r2SCAN+rVV10 run on amorphous SiO2 with 4.1 OH per nm², gain peak (mostly the O-H stretch of hydrogen-bonded OH bonded to Hf and Si) in the infrared difference spectrum (after less before, reacting groups only, field normal to the surface, 20 cm-1 line width) of the step O-H* + HfCl4 → O-HfCl3* + HCl, 1.5 nm² cell (remark: such values missed their lab check in r2SCAN+rVV10; one small patch, and a learned potential made the glass; the product may have lower forms) finished: harmonic frequency ω = 3463 cm^-1
LDA run on polar orthorhombic (Pca21) Hf0.5Zr0.5O2 with Mg on 3.12% of the cation sites and compensating vacancies on 1.56% of the O sites, (001) layer, -1% biaxial strain, one quasi-random Zr16Hf15MgO63 structure, lowest polarization-inversion path found with no constraint on the path, 32 formula units (remark: not checked against measurements; the path passes a structure below both polar states) finished: ferroelectric switching barrier = 32.2 meV per formula unit
r2SCAN run on H adatom on CsCl-type RhAl(110), one per surface cell, slab supercell with a 100 Å² surface area per side (remark: not checked against measurements; a wider cell would probably scatter more) finished: k∥-conserving fraction of electron reflection = 0.99, electron band-switching probability on reflection = 0.03
HSE06 run on oxygen vacancy, amorphous InGaZnO4, 270 K/ps cooling, EF at CBM, ½O2 as reference state, 168-atom structure no. 2 (remark: a learned potential made the glass; not checked against measurements; corrected for the glass's own relaxation) finished: formation energy at the most stable site in charge state +2 = 1.94 eV
r2SCAN+rVV10 run on a-Si3N4 with 4.3 NH2/nm² and 4.3 NH/nm², reaction N-H* + Hf(OiPr)4 → N-Hf(OiPr)3* + iPrOH (Hf(OiPr)4 = tetraisopropoxohafnium) at a full inhibitor layer of acetylacetone (enol) (bound by Hacac + NH2* → C5H7O2* + NH3; 3.4 per nm²), 1.16 nm² surface unit cell (remark: not checked against measurements; from a constrained structure, not a true saddle; its edge-sharing tetrahedra may be unusually reactive; one patch of a glass that a learned potential made; the slab has a lower form) finished: ΔE‡ relative to the separated reactants = 4.01 eV, inhibitor-induced shift in transition-state energy (inhibited minus uninhibited surface, each at its best site) = 5.20 eV
harmonic transition-state theory on r2SCAN+rVV10//rev-vdW-DF2 run on surface reaction HCOOH_ads → HCO_ads + OH_ads on Mo(110) with an O precoverage of 10.7 × 10¹⁴ atoms/cm², 1.12 nm² surface supercell (remark: the same calculation in rev-vdW-DF2 missed its lab check on clean surfaces' barriers; the layer has a lower arrangement that the search missed; the barrier may be far too high, as the path may not begin at the reactant's lowest pose; counts from the reactant's rearranged layer; the top may be too high, as its layer is in a higher form than the reactant's) finished: log10 of the reverse rate constant in s⁻¹ at 300 °C, per site at unit coverages = -9.7
rev-vdW-DF2 run on dissociation step Mo(NH2)(CO)3(ad) → Mo(CO)3(ad) + NH2(ad) on β-Mo2N(001) with mixed Mo/N termination (remark: this method missed its lab check) finished: barrier height from the adsorbed reactant to the transition state = 0.76 eV
r2SCAN+rVV10 run on single Rh adatom at a B-type step on Rh(111) with 50% Ge in the edge row, at every other site (remark: this method missed its lab check on barriers; the adatom is metastable, as it's lower once it enters or rearranges the surface; the slab's magnetism may be an artefact; the added element's arrangement is assumed) finished: energy barrier for adatom hops across the upper terrace = 0.192 eV, step-edge diffusion barrier (hopping along the step's foot) = 0.735 eV, step-down diffusion barrier via the hopping mechanism, relative to the upper-edge site = 0.537 eV, Ehrlich–Schwöbel barrier via hopping (saddle-point energy at the step minus that on the terrace) = 0.246 eV, Ea for step descent by exchange (initial state at the upper step edge) = 0.051 eV, Ehrlich–Schwöbel barrier via atomic exchange (saddle-point energy at the step minus that on the terrace) = -0.240 eV
transition-state theory on rev-vdW-DF2//r2SCAN+rVV10 (no better than guessing on published processes) run on bare Ru(0001) versus amorphous SiO2 with 4.1 F per nm², initial uptake of tricarbonyl(trimethylenemethane)ruthenium with no inhibitor, precursor at 10 Pa (remark: this method missed its lab check on sticking probabilities; first steps on ideal surfaces, not a film's selectivity; one patch of a glass that a learned potential made; the slab has a lower form; this approach missed its lab check on selectivity; uptake on Ru(0001) may be too high; uptake on fluorinated SiO2 may be too low) finished: log10 of the uptake rate on Ru(0001) over that on fluorinated SiO2 (150 °C) = 22.4, log10 of the uptake rate on Ru(0001) over that on fluorinated SiO2 (250 °C) = 18.8, log10 of the uptake rate on Ru(0001) over that on fluorinated SiO2 (350 °C) = 16.3
ωB97M-V//ωB97X-D3(BJ) run on gas-phase dissociation GaCl3(OMe2)⁺ → GaCl3 + Me2O⁺ (remark: not checked against measurements) finished: D(0 K) = 0.60 eV
r2SCAN+rVV10 run on single Au atom on S-deficient freestanding monolayer 1T-SnS2, one S atom removed from the top surface (remark: not checked against measurements) finished: Ea for penetration of the sheet from above, from the landing site = 1.58 eV, out-of-plane diffusion barrier across the sheet from the bottom side, from the landing site = 1.24 eV
LAK on r2SCAN geometries run on a-InGaO (In:Ga = 1:5), O atom (bonded to 3 Ga; 2.70 Å from the defect) at interstitial H (charge -1; as H on metal; nearest metals Ga at 1.5 Å, Ga at 2.5 Å, In at 2.5 Å, Ga at 3.0 Å and Ga at 3.2 Å) (remark: such values missed their lab check; a learned potential made the glass; usually not the lowest form at this charge; includes a lasting rearrangement of the glass) finished: ¹⁷O NMR quadrupolar coupling parameter C_Q = 3.91 MHz
binary-encounter-Bethe (BEB) theory on Hartree-Fock orbitals with an ωB97M-V threshold run on gaseous RuCl3(OH), name: trichloro(hydroxo)ruthenium (remark: not checked against measurements; Hartree-Fock's electronic state may differ from DFT's) finished: peak value of the total electron ionisation cross-section Q_ion = 14.6 Å², energy of the electron-impact ionisation cross-section maximum = 80 eV
HISS run on interstitial H near the a-Al2O3/a-InGaZn4O7 interface, within amorphous InGaZn4O7, 1.2 Å off interface 1, attached to 1 O in charge state q = +1, to 1 In in charge state q = -1, electron chemical potential at the VBM of a-InGaZn4O7, H2 molecules as reference (remark: one site in one model; its depth differs with its charge; not checked against measurements) finished: defect formation energy E_f for q = +1 = -3.24 eV
rev-vdW-DF2//r2SCAN+rVV10 run on fluorinated β-Ga2O3(010) with 11.6×10¹⁴ F/cm², ligand transfer F* + AlCl(CH3)2 → Cl* + AlF(CH3)2, which hands Cl to a top Ga atom (originally bonded to 3 F and 2 O; already with 2 Cl in place of as many F), surface unit cell of 1.37 nm² (remark: not checked against measurements; other bonds change too; the ligand ends on another atom; the surface is metastable, as it has a lower form) finished: reaction energy from the separated reactants to the separated products = -0.58 eV, energy of the desorbed gaseous product relative to its adsorbed state = 0.89 eV
r2SCAN+rVV10 run on Cr(CO)6/cubic TaN(100) adsorption system (bare surface, distorted), undissociated, 0.65 molecules/nm² (remark: the thin slab distorts; the surface is metastable, as it has a lower form; at best metastable, as a reacted form is lower in r2SCAN+rVV10) finished: deformation energy of the surface = 2.99 eV, adsorbate deformation energy = 5.31 eV, E_int between the deformed adsorbate and surface = -11.21 eV, nonlocal dispersion contribution to the adsorption energy = -0.97 eV
RPBE run on trivalent Ge center back-bonded to two Ge atoms and one O atom near the Ge(001)/SiO2 interface, 0.6 Å into the Ge from interface 1, total charge 0, reaction: Ge• + H2 → Ge-H + H (remark: one path at one site in one model; the released atom ends up bonded, not free; not checked against measurements) finished: formation energy of the initial state from the neutral dangling bond and gas-phase H2 = 0.51 eV, ΔETS vs. DB⁰ + H2(g) = 1.26 eV, ΔE_rxn (separated reactants → separated products) = 1.74 eV
HSE06 run on wurtzite Ga0.75Sc0.25N with In on 12.5% of the cation sites, stress-free, one quasi-random Ga30Sc12In6N48 cell, single domain (remark: not checked against measurements) finished: stiffness coefficient C11 = 289 GPa, stiffness coefficient C12 = 134 GPa, stiffness coefficient C13 = 116 GPa, stiffness coefficient C33 = 258 GPa, stiffness coefficient C44 = 78 GPa
PBE0-D3(BJ) run on the gas-phase reaction ZnMe2(py) → ZnMe2 + pyridine, py: pyridine finished: reactant Zn-N distance to the leaving group = 2.312 Å, total Wiberg-Mayer bond index to the leaving ligand = 0.10, relaxed force constant of the bond that breaks = 26 N/m, sum of Bader atomic charges over the leaving ligand in the reactant = 0.06 e, ΔE_elec for dissociation into unrelaxed fragments = 57 kJ mol⁻¹
HSE06 on r2SCAN+rVV10 geometries run on P21/c monoclinic phase of Hf0.5Zr0.5O2 with Ga dopants at 12.5% of cation sites and charge-neutralizing O vacancies at 3.12% of sites, fully relaxed Hf14Zr14Ga4O62 supercell, one special quasi-random structure (remark: not checked against measurements) finished: calculated electronic band gap (counting any defect levels) = 5.3 eV
ωB97M-V//r2SCAN+rVV10 run on amorphous Al2O3 with no terminating surface groups, methoxo(methyl)bis(methylcyclopentadienyl)hafnium adsorbed, 1.11 nm² surface unit cell (remark: not checked against measurements; one patch of a glass that a learned potential made; the adsorbed molecule has a nearly broken bond) finished: adsorption energy for molecular (undissociated) adsorption, negative if favorable = -3.00 eV
PBE0-D3(BJ) on r2SCAN+rVV10 geometries run on amorphous organosilicate dielectric (SiCOH) with a CH2 bridge fraction of 0.25 (model composition Si32C16O48H32), reaction Si-O + H2 → Si-H + H-O of one molecule with one Si-O bond, lowest of all such bonds tested (remark: barely checked against measurements; the glass is a bond-switching model; probably about 0.2 eV too low, to judge by coupled cluster on molecules) finished: ΔE‡ (relative to the separated gas molecule and glass) = 2.11 eV
HSE06 on r2SCAN geometries run on amorphous In-Ga-Zn oxide (In:Ga:Zn = 2:3:1), H atom (no metal; nearest O at 2.39 and 2.41 Å; H at 0.748 Å) at an O vacancy holding two H (charge +1; as H2; the missing O was bonded to 1 In, 2 Ga and 1 Zn; nearest metals Ga at 2.1 Å, Ga at 2.3 Å, In at 2.4 Å, Zn at 2.8 Å and Ga at 3.4 Å) (remark: a learned potential made the glass; this form is never the stable one in HSE06) finished: integrated s spin density within the atom's PAW sphere = 0.003 electrons
LAK on r2SCAN geometries run on germanium (space group Fd-3m) with a substitutional indium concentration of 1.4×10²¹ atoms/cm³ (3.12 at.%), neutral dopants in a periodic supercell, undoped r2SCAN lattice parameters, without SOC, CBM taken at L (remark: not checked against measurements) finished: change in energy with doping of the lowest level arising from valence band edge splitting = -1.041 eV, spectral weight carried by the lowest component of the split valence band maximum = 7 %, ΔE on doping of the 2nd-lowest split VBM level = 0.233 eV, second-lowest-sublevel spectral weight of the split valence band edge Ev = 91 %
ωB97M-V//ωB97X-D3(BJ) run on Sb(SH)⁻(g) → Sb(g) + SH⁻(g) (remark: not checked against measurements) finished: D(0 K) = 1.58 eV
r2SCAN+rVV10 run on model native oxide of Cu: Cu2O(100), bridging OH coverage 5.6 per nm², reaction O-H* + MoCl5 → O-MoCl4* + HCl at a full inhibitor layer of butanethiol (bound by BuSH + OH* → C4H9S* + H2O; 5.6 per nm²), less one molecule per cell,, 1.43 nm² surface unit cell finished: Bader charge on the reacting O atom in the transition state = -1.12 e, Bader charge on the reacting H atom in the transition state = 0.41 e, Bader charge on the reacting Mo atom in the transition state = 1.95 e, Bader charge on the reacting Cl atom in the transition state = -0.39 e
HSE06 (relaxed in HSE06) run on an O vacancy in amorphous In-Ga-Zn oxide (In:Ga:Zn = 4:1:1) (remark: a learned potential made the glass; not checked against measurements; the RPA puts such levels lower in energy; some of its traps are shallow in r2SCAN, and may ionise in a larger cell) finished: standard deviation over samples of the +2/0 transition level, between each charge's most stable site = 0.17 eV
DD-PBE0 on HSE06 geometries run on diamond cubic Si (space group Fd-3m), interstitial Pt, charge +1, spin 1/2, about C2h symmetry, nucleus: Pt with 6 Si at 2.38 to 2.43 Å, part of the defect, 2.38 Å from the atom with the most spin (remark: transition-metal guests' couplings missed their lab check; probably depends on the cell's size; much of the isotropic part may be the PAW potential's error; the orbital term is left out, and may be large) finished: ¹⁹⁵Pt isotropic hyperfine constant = -201 MHz
RPBE//r2SCAN+rVV10 run on MgCl2(10-14), reaction Mg(THF)* + 2 Cl* → Mg vacancy + MgCl2(THF)(g) at a top Mg atom (originally bonded to 5 Cl), surface unit cell of 1.56 nm² (remark: not checked against measurements) finished: desorption energy of the volatile etch product = 1.51 eV
LC-ωPBE-D3(BJ)/SMD//B3LYP-D4 with no outer waters and a literature proton hydration energy run on the aqueous equilibrium [GeCl(OH)4]⁻ + Cl⁻ + H⁺ ⇌ [GeCl2(OH)3]⁻ + H2O (remark: not checked against measurements, and ωB97M-V/SMD's mean absolute error on binding constants is 8.1 log units) finished: logarithmic equilibrium constant log K at 25 °C = 8.9
transition-state theory on rev-vdW-DF2//r2SCAN+rVV10 run on bare TiN(100), reaction [C4H9O3P]H* + Mo(NtBu)2(NMe2)2 → [C4H9O3P]Mo(NtBu)2(NMe2)* + HNMe2 (Mo(NtBu)2(NMe2)2 = bis(tert-butylimido)bis(dimethylamido)molybdenum) at a full inhibitor layer of butylphosphonic acid (bound by BuPO3H2 → PC4H10O3* + ½ H2; 5.6 per nm²), less one molecule per cell,, 1.78 nm² cell, gas at 10 Pa (remark: not checked against measurements; from a constrained structure, not a true saddle; with estimated vibrations) finished: kB T² d ln k/dT for the reaction from the adsorbed state at 250 °C = 4.75 eV, base-10 logarithm of the unimolecular rate constant from the adsorbed state in s⁻¹ at 250 °C = -37.1, log10 of the fraction of impinging molecules that react at 250 °C = -51.7
r2SCAN run on zinc-blende AlP (space group F-43m), Ge on P's site finished: Bader charge of the Ge atom in charge state 0 = -2.02 e, Bader charge of the Ge atom in charge state -1 = -2.44 e